Calculated properties

Within DFT-LDA, Sb on the Pt site in rhombohedral CaPtF₆ in R3̄, #148 (1 in every 4 substituted) is found to have a net spin moment of the cell of 0.975 μB and a largest spin moment on one atom of 0.273 μB. Within r²SCAN, Ge substituting for Te in NiAs-type MgTe in P63/mmc (1 in 24) is found to have a net spin moment of the cell of 2 μB and a largest spin moment on one atom of 0.742 μB. Ti on the vanadium site in monoclinic SrAgVO₄ in P2₁/m, #11 (1 in every 4 substituted) was studied in BEEF-vdW, where its net spin moment of the cell equals 0.999 μB and its largest spin moment on one atom equals 0.234 μB. W substituting for Ag in AgNCO in P21/m (1 in 8) was studied in r2SCAN+D3(BJ)-ATM, where its net spin moment of the cell equals 5 μB and its largest spin moment on one atom equals 2.213 μB. monoclinic TiIn₇As₅Sb₃ in Cm, #8 (mid pair) was studied in GGA-PBEsol (remark: doubtful: the moment doesn't fit the electron count, so bands are partly filled on this k-mesh), where its net spin moment of the cell equals 1.778 μB and its largest spin moment on one atom equals 0.672 μB. Within r²SCAN, the neutral Te self-interstitial in monoclinic BaCuCrTe₃ in P2₁/m, #11 (24-atom simulation cell) is found to have a net spin moment of the cell of 12 μB and a largest spin moment on one atom of 3.362 μB. Within HSE, P on the S site in tetragonal UOS in P4/nmm, #129 (1 in every 8 substituted) is found to have a net spin moment of the cell of 15 μB and a largest spin moment on one atom of 1.687 μB. Within MS0, Ti on the Ga site (site 1 of 2) in monoclinic InGa₂Sb₃ in Cc, #9 (1 in every 12 substituted) is found to have a net spin moment of the cell of 1 μB and a largest spin moment on one atom of 0.935 μB. Within r²SCAN, a neutral Sb-on-Al antisite (next to 1 As and 3 P) in Al4PAsSb2 in R3m (32-atom cell) is found to have a net spin moment of the cell of 0.074 μB and a largest spin moment on one atom of 0.013 μB. Pd on the Al site in 2H delafossite AgAlO₂ (1 in every 8 substituted) was studied in OFR2 (remark: doubtful: the moment doesn't fit the electron count, so bands are partly filled on this k-mesh), where its net spin moment of the cell equals 0.866 μB and its largest spin moment on one atom equals 0.475 μB. As substituting for Se in NbSeI3 in C2/c (1 in 8) was studied in r2SCAN+D3(BJ)-ATM, where its net spin moment of the cell equals 1 μB and its largest spin moment on one atom equals 0.360 μB. Nb on the Hf site in orthorhombic Zn₂HfO₄ in Pbam, #55 (1 in every 4 substituted) was studied in DFT-LDA, where its net spin moment of the cell equals 0.938 μB and its largest spin moment on one atom equals 0.707 μB. Within r²SCAN, a neutral Ga-site vacancy (site 2 of 8) in triclinic ordered GaP₀.₈₇₅As₀.₁₂₅ in P1, #1 (32-atom simulation cell) (remark: doubtful: the moment doesn't fit the electron count, so bands are partly filled on this k-mesh) is found to have a net spin moment of the cell of 1.448 μB and a largest spin moment on one atom of 0.310 μB. Within r2SCAN+rVV10, a neutral In-site vacancy in rhombohedral CuInHf₂O₆ in R3, #146 (40-atom simulation cell) is found to have a net spin moment of the cell of 3 μB and a largest spin moment on one atom of 0.610 μB. Within r2SCAN+rVV10, Nb on the Si site in beta-Si₃N₄ (8.33% Nb substitution) is found to have a net spin moment of the cell of 1 μB. P on the O site (site 3 of 4) in hexagonal YInO₃ in P6₃cm, #185 (1 in every 18 substituted) was studied in PBEsol+SOC, where its net spin moment of the cell equals 1.002 μB, its largest spin moment on one atom equals 0.303 μB and its largest orbital moment on one atom, in size equals 0.001 μB. Within HSE, a neutral C antisite on the N site in orthorhombic NiCN₂ in Cmcm, #63 (32-atom simulation cell) (remark: doubtful) is found to have a net spin moment of the cell of 1 μB. Within MVS, a neutral C-site vacancy in rhombohedral YC₃O₆H₃ in R3m, #160 (26-atom simulation cell) is found to have a net spin moment of the cell of 2 μB and a largest spin moment on one atom of 1.165 μB. Vanadium on the Cu site in cubic Cu₃N (1 in every 24 substituted) was studied in optB86b-vdW (remark: doubtful: the moment doesn't fit the electron count, so bands are partly filled on this k-mesh), where its net spin moment of the cell equals 2.448 μB and its largest spin moment on one atom equals 1.777 μB. Within RS-DDH, a neutral Ag vacancy in Cs2LuAgCl6 in Fm-3m (40-atom cell) is found to have a net spin moment of the cell of 1 μB and a largest spin moment on one atom of 0.176 μB. Within DFT-LDA, Mo on the Mn site in tetragonal ZrMnGe₂ in P4/nmm, #129 (1 in every 8 substituted) (remark: doubtful: the result may owe much to the strain of another method's geometry) is found to have a net spin moment of the cell of 17.29 μB and a largest spin moment on one atom of 3.033 μB. Br on the O site in orthorhombic Sn₂CN₂O in Pccn, #56 (1 in every 8 substituted) was studied in GGA-PBEsol, where its net spin moment of the cell equals 1 μB and its largest spin moment on one atom equals 0.065 μB. Within AM05, Al on the vanadium site in zircon-type LuVO₄ in I4₁/amd, #141 (1 in every 6 substituted) is found to have a net spin moment of the cell of 2 μB and a largest spin moment on one atom of 0.389 μB. Within TASK, Ag on the Ti site in TiO₂-II (25% Ag substitution) is found to have a net spin moment of the cell of 0.938 μB and a largest spin moment on one atom of 0.300 μB.